1. Co3Pt4Ni2 (space group C2/m): MACE-MPA-0 (machine-learned potential) bulk modulus B0 233 GPa
2. hafnium nickel silicide Hf2NiSi2 (space group P4/mbm, No. 127): r2SCAN bulk modulus B0 169 GPa
3. titanium iron aluminum silicide Ti3FeAl3Si2 (space group P-62m, No. 189): PBEsol bulk modulus B0 139 GPa
4. yttrium scandium sulfide YSc2S3 (space group P-3m1, No. 164): SevenNet-0 (machine-learned potential) bulk modulus B0 91 GPa
5. In2GaAl2Sb5 (space group I-4m2): PBEsol bulk modulus B0 49 GPa
6. SrMg3La2 intermetallic (space group P4/mmm, No. 123): PBEsol bulk modulus B0 30 GPa
7. Pd4Cu5 intermetallic (space group I4/mmm, No. 139): MACE-MPA-0 (machine-learned potential) bulk modulus B0 145 GPa
8. InGa4NAs4 (space group R3m): PET-MAD-S 1.6 (machine-learned potential) bulk modulus B0 72 GPa
9. Sb2STe2 (space group P2/m, No. 10): r²SCAN+D3(BJ) bulk modulus B0 29 GPa
10. Fe2Co3Ni4 intermetallic (space group C2/m, No. 12): PBEsol bulk modulus B0 226 GPa
11. Ca3PdAl3Ge2 (space group P-62m): r2SCAN bulk modulus B0 71 GPa
12. potassium rubidium lithium telluride KRb3Li4Te4 (space group I4mm, No. 107): HSE06 bulk modulus B0 19 GPa
13. yttrium platinum silicide Y2PtSi (space group Amm2, No. 38): PBEsol bulk modulus B0 99 GPa
14. At2BrCl5 (space group Cm): PET-MAD-S 1.6+D3(BJ) (machine-learned potential) bulk modulus B0 12 GPa
15. RbGaSbH (space group P3m1): PET-OMAD-S (machine-learned potential) bulk modulus B0 27 GPa
16. platinum niobium telluride PtNb2Te6 (space group C2/m, No. 12): r²SCAN+rVV10 bulk modulus B0 33 GPa
17. Pt6AlIn intermetallic (space group Fm-3m, No. 225): r2SCAN bulk modulus B0 233 GPa
18. TaWMo2 (space group Imm2): PBEsol bulk modulus B0 274 GPa
19. CuAl2-type Ta2Ni: HSE06 bulk modulus B0 233 GPa
20. AuCu4 intermetallic (space group I4/m, No. 87): PET-OMat-S (machine-learned potential) bulk modulus B0 140 GPa
21. zirconium iron silicide Zr2FeSi2 (space group C2/m, No. 12): SevenNet-0 (machine-learned potential) bulk modulus B0 156 GPa
22. copper aluminum germanide CuAlGe (space group F-43m, No. 216): PBEsol bulk modulus B0 99 GPa
23. Zn2SeTe (space group I-42m): PET-OMAD-S (machine-learned potential) bulk modulus B0 54 GPa
24. cesium rubidium cadmium antimonide CsRbCd2Sb2 (space group P4mm, No. 99): r2SCAN bulk modulus B0 19 GPa
25. Rh5CuAl4 intermetallic (space group P4/mmm, No. 123): PBEsol bulk modulus B0 212 GPa
26. hafnium titanium tin sulfide Hf2TiSnS8 (space group C2/m, No. 12): rVV10 bulk modulus B0 38 GPa
27. Zr2Rh2SbAs (space group P-4m2, No. 115): PET-MAD-S 1.6 (machine-learned potential) bulk modulus B0 139 GPa
28. Au3In3Sn intermetallic (space group R-3, No. 148): PET-OMat-S (machine-learned potential) bulk modulus B0 52 GPa
29. WTe3O12 (space group R-3): MACE-MPA-0 (machine-learned potential) bulk modulus B0 93 GPa
30. titanium vanadium aluminum nitride Ti5V3Al2N6 (space group P3m1, No. 156): PBEsol bulk modulus B0 220 GPa
31. Ca2Pd2TeSeO12 (space group C2): PBEsol bulk modulus B0 112 GPa
32. Cd8SeTe7 (space group R3m, No. 160): PET-OMat-S (machine-learned potential) bulk modulus B0 35 GPa